DFT results

- (11-20)-oriented PdAu surface (space group R-3m, No. 166), film 7.0 angstroms in thickness: LDA DOS within ~0.2 eV of EF 0.789 states/eV per atom
- (100)-oriented Co2InSb surface (space group C2/m, No. 12), film 12.1 angstroms in thickness: PBEsol DOS within ~0.2 eV of EF 0.951 states/eV per atom